DFT results

[DFT-r2SCAN] Rb5Sb2P2 [C2/m]: calculated least direct gap = 0.47 eV
[DFT-r2SCAN] ScAl3N4 [Amm2]: shear modulus = 88 GPa, Young's modulus = 229 GPa
[strained cells' stresses (r2SCAN)] α-CsSb [P2_12_12_1]: longitudinal modulus, as AMSET was given it = 18 GPa
[DFT-r2SCAN] Hf2O [Pnnm]: calculated band gap = 0.00 eV
[DFT-r2SCAN] Hf2AlN MAX phase: free path beyond which half of the heat is carried at 300 K by the Boltzmann equation in r2SCAN = 77.8 nm, share of the heat-carrying phonons' scattering that is by four-phonon collisions at 300 K by the Boltzmann equation in r2SCAN = 7.0 %
[DFT-r2SCAN] ErFe6Sn4Ge2 [P6/mmm]: volume = 16.4 Å³/atom
[AMSET without the carriers' screening of phonons (r2SCAN's bands fitted to HSE06's, with spin-orbit coupling)] CuGa2AsTe2 [I-4m2], temperature: 300, bands: hse06, carriers: holes, doping: 19: mobility of holes at 300 K by AMSET = 462 cm²/(V s), mobility of holes at 300 K by AMSET along the second-best axis = 535 cm²/(V s), share of polar phonons in the pure crystal's scattering of holes at 300 K = 92 %, rate at which polar phonons scatter holes in the pure crystal at 300 K = 10.5 per ps, mobility with 10¹⁹ holes per cm³ at 300 K by AMSET = 150 cm²/(V s), conductivity with 10¹⁹ holes per cm³ at 300 K by AMSET = 241 S/cm
[Boltzmann equation in r2SCAN+rVV10] Bi2SnTe4 [R-3m]: share of the lattice thermal conductivity that is tunnelling between modes at 300 K by the Boltzmann equation in r2SCAN = 13.21 %, ratio of the best direction's lattice thermal conductivity to the worst's at 300 K by the Boltzmann equation in r2SCAN = 2.44, lattice thermal conductivity in its worst direction at 300 K by the Boltzmann equation in r2SCAN = 0.59 W/(m K), mean width of the phonons, as a share of their frequency, at 300 K by the Boltzmann equation in r2SCAN = 3.03 %, mean lattice thermal conductivity at 300 K by the Boltzmann equation in r2SCAN = 1.16 W/(m K)